DFT results

r²SCAN+rVV10 predicts that cubic perovskite LaCoO₃ (remark: doubtful) has a total magnetic moment per atom of 0.32 Bohr magnetons per atom. Experiment gives LaCoO3 (phase not stated) a saturation moment per atom of 0.14 μB (epitaxial film under tensile strain). GGA-PBE gives L12 Pd₃Fe a total magnetic moment per atom of 1.08 Bohr magnetons per atom. When it is measured, the saturation moment per atom is 0.975 μB (Cu3Au type (L1_2)). RPBE predicts that NiCu intermetallic (space group Pm3̄m, cubic) has a total magnetic moment per atom of 0.09 Bohr magnetons per atom. PBE+D3(BJ) gives VSeTe (space group P6̄m2, hexagonal) (P6̄m2 ordered phase, 5% dissimilar pairs) a total magnetic moment per atom of 0.29 Bohr magnetons per atom. HSE predicts that KEuHfWO₆ (space group F4̄3m, cubic) has a total magnetic moment per atom of 0.62 Bohr magnetons per atom. DFT-LDA gives PdMn intermetallic (space group P4/mmm, tetragonal) a total magnetic moment per atom of 0.00 Bohr magnetons per atom. r²SCAN predicts that La₂Y₂Ni₃O₁₀ (lanthanum yttrium nickel oxide) (space group I4/mmm, tetragonal) has a total magnetic moment per atom of 0.20 Bohr magnetons per atom. GGA-PBEsol predicts that WCoGe (tungsten cobalt germanide) (space group P6̄2m, hexagonal) (ferromagnetic) has a total magnetic moment per atom of 0.31 Bohr magnetons per atom.